Q: What does r²SCAN give for Y2ZnRuO6 (Pbcm)?
A: The volume is 12 Å³ per atom.

Q: What does r2SCAN+rVV10 give for cubic Ge1 Pb1 Te2 (Fd3̄m, cubic)?
A: The calculated band gap is 0.7 eV.

Q: What does an optimally tuned hybrid with spin-orbit coupling give for rhombohedral K2 O9 Si3 Sn1 (R3, rhombohedral)?
A: The calculated band gap is 7.9 eV.

Q: What does r2SCAN+U+rVV10 give for orthorhombic Ba4 Mo1 O12 Ru1 Y1 Zn1 (Pmmn, orthorhombic)?
A: The gain of a spin spiral over the lowest collinear order is 1.6 meV per magnetic atom, the twist of the spin spiral is 173 ° per nm, the period of the spin spiral is 21 Å and the angle from collinear of the spiral's nearest spins that turn is 80 °.

Q: What does r2SCAN+U give for Ba2BiCoO5 (Ima2)?
A: The formation energy is -2.1 eV per atom.

Q: What does r2SCAN+rVV10 give for Rh3V2O10 (P21/c)?
A: The volume is 10 Å³ per atom.

Q: What does r2SCAN+rVV10 give for FeTa2Te6 (C2/m)?
A: The formation energy is -0.2 eV per atom.

Task: estimate the r²SCAN result for FeSi-type cobalt monogermanide (remark: the crystal is unstable).
Answer: energy given off on taking up solid S 1.06 eV per S atom

Q: What does r²SCAN give for cubic H6 Ir1 K2 Li1 (Fm3̄m, cubic)?
A: The volume is 12 Å³ per atom.

Measurements on CoSi (P213) find a work function of 4.87 eV (polycrystal).
Q: What does r²SCAN give for the (100) surface of CoSi (P21/c) (no spin)?
A: The work function is 4.6 eV.

Task: estimate the r2SCAN+rVV10 result for Co3In2P4 (P21/m) (remark: the magnetic order is undecided).
Answer: magnetic moment 0.0 μB per atom

Task: estimate the r²SCAN result for orthorhombic B2 Ti1 W1 (Pmc2₁, orthorhombic).
Answer: magnetic moment 0.0 μB per atom

Task: estimate the r²SCAN result for triclinic Ca1 Te5 Ti2 (P1̄, triclinic).
Answer: formation energy -1.0 eV per atom

Task: estimate the the learned potential PET-MAD, at its own relaxed structure and not DFT's result for monoclinic C3 Ca2 (C2/m, monoclinic).
Answer: volume in a learned potential, at its own relaxed structure 14.60 Å³ per atom, formation energy in a learned potential, at its own relaxed structures -0.279 eV per atom and energy above rivals in a learned potential, at its own relaxed structures -138 meV per atom

Task: estimate the TASK result for monoclinic P1 S3 (C2, monoclinic).
Answer: calculated band gap 2.8 eV

Task: estimate the r2SCAN+rVV10 result for rhombohedral Sb2 Se5 W1 (R3m, rhombohedral).
Answer: density 6.36 g/cm³, energy above competing phases 297 meV/atom, cohesive energy 3.55 eV/atom and states at Fermi level 0.23 per eV per atom